Calculated properties

crystal  system  method  remark  result
Hf0.5Zr0.5O2 (polar orthorhombic Pca2₁) doped with Ba on 3.12% of the cation sublattice and charge-balanced by vacancies on 1.56% of O sites  (111) layer biaxially strained by +1%, one Zr16Hf15BaO63 quasirandom cell, no configurational averaging  r2SCAN+rVV10  -  effective coordination number of barium 7.0; average bond distance of Ba to its bonded neighbors 2.604 Å; effective coordination number of hafnium 6.6; average bond distance of Hf to its bonded neighbors 2.134 Å; effective coordination number of zirconium 6.6; average bond distance of Zr to its bonded neighbors 2.148 Å
dimerized Si(100) slab (2×1 reconstruction, one terminal H per dimer atom)  band of the symmetric C-H stretch of CH2 bonded to two C (mixed with the symmetric C-H stretch of CH2 bonded to C and Si; one mode per cell) at the reacting site after the step Si-H* + Si(nPr)Cl3 → Si-Si(nPr)Cl2* + HCl, computational cell 1.2 nm² in area  DFT-PBEsol  the product may have lower forms  average length of the stretching bonds 1.109 Å
wz-Ga0.75Sc0.25N with a cation-site Y concentration of 8.33%  no applied stress, one SQS realization with cell contents Ga32Sc12Y4N48, uniformly poled (one domain)  DFT-HSE06  the same calculation in r2SCAN+rVV10 missed its lab check  d33 piezoelectric coefficient 13.7 pm/V; d31 piezoelectric coefficient -5.2 pm/V; d15 piezoelectric coefficient -3.4 pm/V; effective piezoelectric coefficient d33,f of a clamped film along c 8.23 pm/V
Co(CO)3(NO)(ads) on clean Ru(0001)  intact molecule, surface coverage 0.99 nm^-2  vdW-DF2  partly dissociated, with a bond stretched by over 18%  closest bonding distance of adsorbate Co to surface Ru 2.58 Å